Simulation summary

When Al replacing Si (Al_Si) (site 5 of 9) in Ge₇Si₉ (Pm, no. 6) (1 in 18) is calculated with DFT-PBE (remark: doubtful: it includes the strain energy of another functional's geometry), the ΔE_sub is 0.56 eV.
We ran PET-OMAD-S (machine-learned potential) on the (101) surface of CuIr₂ (I4/mcm, no. 140) (5.3 Å film) and found that its E_surf is 1.80 J m⁻².
We ran DFT-PBEsol on the (010) surface of PdPtGe₂ (Pmc2₁, no. 26) (18.4 Å film) and found that its avg. NN distance rNN is 2.470 Å, its height difference between the highest and lowest nuclei in the film is 17.12 Å and its separation of the closest pair of atoms is 2.431 Å.
We ran DFT-r2SCAN on Zr₂SrBaO₆ (Fm3̄m, no. 225) (remark: doubtful) and found that its reciprocal of the direction-averaged inverse hole effective mass is 1.272 m_e.
When the (010) surface of LiBO₂ (P2₁/c, no. 14) (6.6 Å film) is calculated with DFT-PBEsol, the CBM depth below vacuum is 1.10 eV.
We ran BLYP on the (001) surface of B1 HfN (9.0 Å film) and found that its work function is 1.51 eV. In experiments on HfN (Fm-3m), the work function is 3.7 eV.
We ran DFT-PBEsol on the (100) surface of CoFe₄ (C2/m, no. 12) (3.5 Å film) (remark: doubtful) and found that its E_surf is 3.53 J m⁻².
We ran DFT-PBEsol on the (010) surface of α-Ga (3.8 Å film) and found that its work function is 4.12 eV. In experiments on Ga (Cmce), the work function is 4.12 eV (photoelectric).
We ran DFT-PBEsol on a neutral missing Al atom (V_Al) (next to 3 Cd and 1 Pt) in Al₈Cd₂PtNi (P2/m, no. 10) (24-atom cell, from the pure elements) and found that its E_form is 0.40 eV.
We ran DFT-PBE on PbBe₂LiGe (P4/nmm, no. 129) and found that its cell volume per atom is 17.1 Å3/atom.
We ran DFT-PBEsol on Ge₂STe (R3m, no. 160) and found that its a is 3.975 Å, its c-axis lattice parameter is 19.80 Å, its density ρ is 5.609 g/cm³, its avg. NN distance rNN is 2.703 Å and its separation of the closest pair of atoms is 2.598 Å.
We ran DFT-PBE on the (0001) surface of corundum-type V₂O₃ (R3̄c, no. 167) (7.2 Å film) and found that its E_surf is 1.43 J m⁻².